Calculated properties

r2SCAN gives Ag₅Au₄Sb (P1̄) a 4d-projected electron count per Ag site in the occupied bands of 9.9, an Ag 4d-band center vs. EF (occupied states) of -4.75 eV, a 5d-projected electron count per Au site in the occupied bands of 9.8, an Au 5d-band center vs. EF (occupied states) of -4.43 eV, a 5s-projected electron count per Sb site in the occupied bands of 1.9 and a Sb 5s-band center vs. EF (occupied states) of -9.51 eV.
r2SCAN+rVV10 gives Au₃Bi₂Sn₂ (C2/m) a ΔHf of -0.05 eV/atom.
HSE06 predicts that K₂Mo₉S₁₁ (R3̄c) has a calculated band-gap energy of 0.00 eV.
r2SCAN gives AgHf₄Zn (P4/mmm) a DOS at EF of 0.51 per eV per atom.
r2SCAN gives GaGeLa₃ (Pmmn) an absolute value of the nuclear quadrupole coupling constant of germanium of 27.9 MHz and a highest Ge NQR frequency of 4.57 MHz.
r2SCAN predicts that Al₃Au₆Ca (P1) has a reflectivity (450 nm) of 63 %, a reflectivity (550 nm) of 67 %, a reflectivity (633 nm) of 71 % and a reflectivity (650 nm) of 72 %.
r2SCAN gives GeLa₂Pd₅ (I4mm) a 4s-projected electron count per Ge site in the occupied bands of 1.4, a Ge 4s-band center vs. EF (occupied states) of -8.84 eV, a 4p-projected electron count per Ge site in the occupied bands of 3.0 and a Ge 4p-band center vs. EF (occupied states) of -2.69 eV.
r2SCAN gives In₄La₅Pt₂ (Pbam) a closest La–Pt contact distance of 2.99 Å, a closest Pt–In contact distance of 3.00 Å and a closest La–In contact distance of 3.39 Å.
r2SCAN+rVV10 gives BeBr₄GaTl (P2₁/m) a Bader partial charge averaged over Tl sites of 0.72 e, a Bader partial charge averaged over Be sites of 1.68 e, a Bader partial charge averaged over Ga sites of 0.70 e and a Bader partial charge averaged over Br sites of -0.78 e.
r2SCAN predicts that Ga₃PSe₃ (Pmn2₁) has a 4s-projected electron count per Ga site in the occupied bands of 1.0, an occupied Ga 4s band center relative to the valence band maximum of -7.77 eV, a 4p-projected electron count per Ga site in the occupied bands of 1.8, a 3p-projected electron count per P site in the occupied bands of 3.7, an occupied P 3p band center relative to the valence band maximum of -3.87 eV and a 4p-projected electron count per Se site in the occupied bands of 4.4.
HSE06 predicts that Ca2LaTi2O7 (I4/mmm) has a largest absolute integrated magnetization in any Ti atomic sphere of 0.27 μ_B.
r2SCAN+SOC predicts that CsPo₄Rb₂Ta (I4̄2m) has a spin splitting ΔEVB of 12 meV, a k-linear spin-splitting coefficient of the valence band of 0.27 eV Å, a spin-orbit-induced spin splitting in the conduction band of 7 meV and a coefficient α of the linear-in-k spin splitting in the conduction band of 0.16 eV Å.
r2SCAN predicts that Au₅Ca₆Rh (Immm) has an interband contribution to ε2 at 0.5 eV of 18, an interband contribution to ε2 at 0.75 eV of 14, an interband contribution to ε2 at 1 eV of 13, an interband contribution to ε2 at 1.25 eV of 16, an interband contribution to ε2 at 1.5 eV of 14 and an interband contribution to ε2 at 2 eV of 8.9.
r2SCAN gives CuMg₂Pt₉ (P4/mmm) a L* (CIELAB colour) of 86, a color coordinate a* of 1, a CIELAB yellow-blue coordinate b* of 4 and a C* (CIELAB color) of 4.
r2SCAN+U gives YCr4Cm3O12 (Pm) a me* of 1.30 mₑ.
r2SCAN gives Co₂Nb₈PdSb₄ (I4̄2m) a 4d-projected electron count per Nb site in the occupied bands of 4.4, a Nb 4d-band center vs. EF (occupied states) of -2.28 eV, a 3d-projected electron count per Co site in the occupied bands of 7.7, a Co 3d-band center vs. EF (occupied states) of -2.46 eV, a 4d-projected electron count per Pd site in the occupied bands of 9.4 and a Pd 4d-band center vs. EF (occupied states) of -3.59 eV.
r2SCAN+rVV10 gives YbSiCl (P-3m1) a density of states at the Fermi level with spin-orbit coupling of 0.82 per eV per atom.
r2SCAN gives Au₂InZn₂ (P4/mbm) a 5p-projected electron count per In site in the occupied bands of 2.4 and an In 5p-band center vs. EF (occupied states) of -4.03 eV.
r2SCAN predicts that CaCuMg₄ (Pmma) has a principal EFG component Vzz at the Ca site of 1.39 ×10²¹ V/m², an EFG asymmetry (Ca) of 0.34, an absolute value of the nuclear quadrupole coupling constant of calcium of 1.38 MHz, a highest Ca NQR frequency of 0.291 MHz, a principal EFG component Vzz at the Cu site of -0.98 ×10²¹ V/m² and an EFG asymmetry (Cu) of 0.72.
r2SCAN predicts that BaPd₂Sn (Pmmn) has an absolute value of the nuclear quadrupole coupling constant of palladium of 179 MHz, a highest Pd NQR frequency of 53.6 MHz, a principal EFG component Vzz at the Sn site of 7.77 ×10²¹ V/m² and an EFG asymmetry (Sn) of 0.67.
r2SCAN gives GaRh₂Zn₅ (Pbam) an interband contribution to ε2 at 3 eV of 9.1 and an interband contribution to ε2 at 5 eV of 11.
r2SCAN+rVV10 gives K2PdCl4 (P4/mmm) a mean Bader atomic volume of potassium of 20.2 Å^3, a mean Bader atomic volume of palladium of 21.0 Å^3 and a mean Bader atomic volume of chlorine of 30.6 Å^3.
r2SCAN predicts that Ga₂Sn₃Sr₂ (C2/m) has a 4s-projected electron count per Ga site in the occupied bands of 1.2, a Ga 4s-band center vs. EF (occupied states) of -6.72 eV, a 4p-projected electron count per Ga site in the occupied bands of 2.3, a Ga 4p-band center vs. EF (occupied states) of -3.51 eV, a 5s-projected electron count per Sn site in the occupied bands of 1.5 and a Sn 5s-band center vs. EF (occupied states) of -7.10 eV.
r2SCAN+rVV10 predicts that the 237Np Mössbauer parameters of NpRb₃Te₈Y₃ (R3̄m) has a chemical isomer shift of neptunium with respect to NpAl₂ of 4 mm/s.